When the Eu-Ag-Au compound EuAg₄Au (Cmmm) is calculated with PBE (remark: doubtful: it includes the strain energy of another functional's geometry), the enthalpy of mixing ΔH_mix from the P6/mmm end members EuAu₅ and EuAg₅ is -14.13 meV atom⁻¹.